Calculated properties

The (010) face of Co5In11 (space group P2/m) was studied in r2SCAN, where its specific surface energy equals 0.86 J m-2.

Within r2SCAN+rVV10, Tm2TeS2 (space group Immm) (temperature: 300) is found to have a r2SCAN BTE lattice thermal conductivity along c at 300 K of 2.59 W/(m·K).

Within Boltzmann equation in PET-MAD, on a structure that the potential relaxed and DFT didn't, SrCdZnSb2 (space group P3m1) (temperature: 300) is found to have a proportion of lattice thermal conductivity due to interband phonon tunnelling at 300 K (Boltzmann transport, machine-learned interatomic potential) of 8.01 %, a MLIP-BTE ratio of four-phonon to total scattering for heat-conducting modes at T = 300 K of 9.8 %, a phonon mean-free-path at a normalised accumulated thermal conductivity of 0.5 at 300 K (Peierls–Boltzmann equation, ML interatomic potential) of 25.5 nm, a lattice thermal conductivity along the a axis at 300 K from the Boltzmann transport equation with a machine learning interatomic potential of 1.75 W/(m·K), a lattice thermal conductivity along the b axis at 300 K from the Boltzmann transport equation with a machine-learning potential of 1.75 W/(m·K) and a lattice thermal conductivity along the c axis at 300 K (BTE, MLIP) of 0.88 W/(m·K).

LiMgTa2HO4 (space group P-6c2) was studied in HSE06, where its theoretical energy band gap equals 2.60 eV.

Within r2SCAN, ScSiO2N (space group C2/m) is found to have a B_0 of 180 GPa.

Within HSE06, Ca2Ru2O7 (space group Ima2) is found to have a theoretical energy band gap of 1.71 eV.

calcium hafnium oxide (CaHfO3) (space group R-3) was studied in r2SCAN, harmonic, where its lowest optical phonon frequency ω_opt(Γ) in r2SCAN (< 0 if imaginary) equals 124 cm^-1, its r2SCAN frequency of the highest-lying Γ phonon before the LO-TO correction equals 666 cm^-1, its lowest r2SCAN phonon frequency at zone-boundary points q = G/2 (negative if imaginary) equals 69 cm^-1, its largest imaginary phonon frequency (r2SCAN, given as negative, 0 if none) equals 0 cm^-1, its highest phonon frequency calculated with r2SCAN equals 686 cm^-1 and its average phonon frequency ⟨ω⟩ calculated with r2SCAN equals 336 cm^-1.

The (120) surface of Mg2TeS (space group Pna21) was studied in r2SCAN+rVV10, where its specific surface energy equals 0.55 J m-2.